Sn<sub>2</sub>HfGeAs<sub>4</sub> in Cm
functional: LDA
E<sub>f</sub>: 0.05 eV per atom

Ti2W3 in C2/m
functional: PBE
remark: doubtful: it includes the strain energy of another functional's geometry
E<sub>f</sub>: -0.04 eV per atom

Ge<sub>6</sub>SSe<sub>3</sub>Te<sub>2</sub> in Cm
functional: MACE-MPA-0 (machine-learned potential)
E<sub>f</sub>: -0.17 eV per atom

Ba<sub>2</sub>ZrTiO<sub>6</sub> in Fm-3m, started as R3m
functional: AM05
E<sub>f</sub>: -3.35 eV per atom

CaZrGe<sub>2</sub>Si<sub>2</sub> in Imm2
functional: PET-MAD-S 1.6 (machine-learned potential)
E<sub>f</sub>: -0.33 eV per atom

BaPtAs in P213
functional: PBE
E<sub>f</sub>: -0.98 eV per atom

ordered MgSe<sub>0.25</sub>Te<sub>0.75</sub> in P3m1
functional: PBE
E<sub>f</sub>: -0.96 eV per atom

ordered Ir<sub>2</sub>Ge<sub>0.5</sub>Si<sub>0.5</sub> in P-6m2
functional: MACE-MPA-0 (machine-learned potential)
E<sub>f</sub>: -0.14 eV per atom